First-principles data

When a surface Si atom (bonded to F and 3 N; 1.3 Å below the surface's top heavy atom; one of 9 alike) of β-Si3N4(0001) with 6.0 F and 6.0 NH per nm² is calculated with r2SCAN+rVV10, the interatomic distance between bonded Si and F atoms is 1.59 Å, the shortest Si–N bond length is 1.69 Å and the maximum bond distance r_max(Si–N) is 1.72 Å. We ran r2SCAN+rVV10 on a Si atom (bonded to F and 3 C) of gaseous fluorotrimethylsilane (SiMe3F) (isolated molecule) and found that its interatomic distance between bonded Si and F atoms is 1.61 Å and its interatomic distance between bonded Si and C atoms is 1.86 Å.